First-principles data

With PBEsol at r2SCAN's lattice, we obtain for a pair made of a phosphorus dopant on a silicon site and a vanadium dopant on a silicon site in 4H-silicon carbide [No. 186] (4H structure, charge state 0, defect point group C1) an average distance between the defect P atom and 3 neighboring C atoms of 1.806 angstrom.